Computed values

According to PBEsol, Ba₂LaNbO₆(0 1 0) in C2/m (12.1 Å film) has a valence band maximum below the vacuum level of 5.0 eV.
At the HSE06@PBE level, tetragonal LiInO₂(0 0 1) (9.5 Å film) shows an EA of 4.0 eV.
At the r2SCAN+D3(BJ) level, the point defect As_S (next to 1 Mo and 2 Ti) in TiMo₂TaS₈ in Pmm2 (1 in 32) shows an energy of substitution of 2.2 eV.
At the r2SCAN+D3(BJ) level, 2H-MoSSe in P63mc shows an a-axis lattice constant of 3.234 Å and a c-axis lattice parameter of 12.65 Å.
At the rVV10 level, the point defect v_Sn[0] in SnGe₃Se₃Te in Pm (32-atom cell, from the pure elements) shows an E_form of 1.5 eV.
At the PBE level, a neutral Te vacancy in Zn3TeO6 in R3 (40-atom cell) shows a cell spin magnetic moment of 6 μB and a highest spin moment of any atom of 0.425 μB.
At the PBE+D3(BJ) level, C substituting for N (next to 2 Al and 2 Ga) in GaAl4N5 in Imm2 (10% C) (remark: doubtful) shows a cell spin magnetic moment of 0.499 μB and a highest spin moment of any atom of 0.247 μB.
According to PBE, the point defect O_N (site 8 of 8) in GeSi₅N₈ in Pm (1 in 16) has an a-axis lattice constant of 7.738 Å, a cell length b of 2.968 Å, a c-axis lattice parameter of 7.789 Å, an average nearest-neighbor distance at the 3-coordinate dopant site of 1.822 Å and a per-atom volume change ΔV/V0 of 1.341 %.
At the rSCAN level, RbNaHI in P4mm shows a theoretical minimum direct band gap of 4.050 eV.
At the revTPSS level, Ge₅SSe₂Te₂ in Cm (remark: doubtful: it includes the strain energy of another functional's geometry) shows a formation energy per atom of -0.2 eV per atom.
According to MACE-MPA-0 (machine-learned potential), the point defect v_Mn[0] in C1b MnPtSb (24-atom cell, from the pure elements) has an E_form of 0.8 eV.
According to PBE, Ge₅Si₂C(112̄0) in P3m1 (5.7 Å film) has a work function of 4.5 eV.
At the LDA level, the (001) surface of HfTa2Si6 in C222 (19.9 Å film) shows a density of states N(E) averaged over approximately EF ± 0.2 eV of 0.419 states/eV per atom.
At the PBE+D3(BJ) level, Zr₂Se₃S in Cm shows an a-axis lattice constant of 13.54 Å, a cell length b of 3.709 Å, a c-axis lattice parameter of 6.412 Å, a theoretical density of 5.287 g/cm^3, an average nearest-neighbor distance of 2.614 Å and a cell angle beta (conventional cell) of 118.3 deg.
According to rSCAN, the (001) surface of orthorhombic CaCl2 in Pnnm (4.1 Å film) has an EA of 2.2 eV.
According to r2SCAN+D3(BJ), NbW3Se2S6 in Pm has an average distance from Se to its 3 nearest neighbors of 2.628 Å and an average distance from S to its 3 nearest neighbors of 2.431 Å.